Calculated properties

r²SCAN gives CaSn5Sr2 in Cmcm a stiffness matrix element C11 of 62.4 GPa, a stiffness matrix element C12 of 24.6 GPa, a stiffness matrix element C13 of 21.3 GPa, a stiffness matrix element C22 of 61.3 GPa, a stiffness matrix element C23 of 21.3 GPa and a stiffness matrix element C33 of 76.3 GPa.
r2SCAN+rVV10 predicts that InLa2Sb in Cmcm has a stiffness matrix element C11 of 86.9 GPa, a stiffness matrix element C12 of 32.0 GPa, a stiffness matrix element C13 of 48.2 GPa, a stiffness matrix element C22 of 89.7 GPa, a stiffness matrix element C23 of 23.2 GPa and a stiffness matrix element C33 of 88.9 GPa.
r²SCAN gives NiCu4Ga in C2/m a stiffness matrix element C44 of 83.4 GPa, a stiffness matrix element C55 of 51.7 GPa, a stiffness matrix element C66 of 79.6 GPa, a stiffness matrix element C15 of 35.7 GPa, a stiffness matrix element C25 of 1.7 GPa and a stiffness matrix element C35 of -43.9 GPa.
r²SCAN gives ilmenite-type LiNbO3 in R-3 a stiffness matrix element C11 of 225 GPa, a stiffness matrix element C12 of 109 GPa, a stiffness matrix element C13 of 19.3 GPa, a stiffness matrix element C33 of 132 GPa, a stiffness matrix element C44 of 21.8 GPa and a stiffness matrix element C14 of 9.2 GPa.
r2SCAN+U predicts that F6K3Mn in P21/c has a stiffness matrix element C46 of 5.4 GPa.
r²SCAN gives Mg4N4V in P-1 a stiffness matrix element C24 of -7.3 GPa, a stiffness matrix element C25 of -3.0 GPa, a stiffness matrix element C26 of -6.1 GPa, a stiffness matrix element C34 of 5.8 GPa, a stiffness matrix element C35 of -2.8 GPa and a stiffness matrix element C36 of 22.9 GPa.
r2SCAN+rVV10 gives C16H10N4 in C2 a stiffness matrix element C46 of 1.4 GPa.
r2SCAN+rVV10 predicts that In2SnTe2 in C2/m (remark: elastically unstable) has a stiffness matrix element C44 of 32.4 GPa, a stiffness matrix element C55 of 14.6 GPa, a stiffness matrix element C66 of 2.2 GPa, a stiffness matrix element C15 of 3.4 GPa, a stiffness matrix element C25 of -5.2 GPa and a stiffness matrix element C35 of 2.2 GPa.
r2SCAN+U gives YCo3O6 in C2/m a stiffness matrix element C46 of 29.6 GPa.
r2SCAN+rVV10 predicts that sodium hexahydroxostannate(IV) in R-3 has a stiffness matrix element C15 of 1.8 GPa.
r²SCAN gives Co3GeN in Cmcm a stiffness matrix element C44 of 116 GPa, a stiffness matrix element C55 of 74.9 GPa and a stiffness matrix element C66 of 74.5 GPa.
r²SCAN gives Pt3AuO6 in Cmmm a stiffness matrix element C44 of 4.0 GPa, a stiffness matrix element C55 of 48.8 GPa and a stiffness matrix element C66 of 124 GPa.
r2SCAN+rVV10 predicts that BaGeMgS4 in P21/m has a stiffness matrix element C44 of 17.9 GPa, a stiffness matrix element C55 of 24.0 GPa, a stiffness matrix element C66 of 13.7 GPa, a stiffness matrix element C15 of -11.2 GPa, a stiffness matrix element C25 of -3.6 GPa and a stiffness matrix element C35 of 3.1 GPa.
r2SCAN+rVV10 gives C5H7BrO2Pd in P-1 a stiffness matrix element C45 of 2.0 GPa, a stiffness matrix element C46 of -1.2 GPa and a stiffness matrix element C56 of -0.5 GPa.
r2SCAN+rVV10 gives Cs3I5Zn in Pnma a stiffness matrix element C44 of 5.5 GPa, a stiffness matrix element C55 of 7.0 GPa and a stiffness matrix element C66 of 6.9 GPa.
r²SCAN predicts that In3TiZr12 in P4/mmm has a stiffness matrix element C11 of 136 GPa, a stiffness matrix element C12 of 81.5 GPa, a stiffness matrix element C13 of 77.1 GPa, a stiffness matrix element C33 of 143 GPa, a stiffness matrix element C44 of 68.2 GPa and a stiffness matrix element C66 of 71.5 GPa.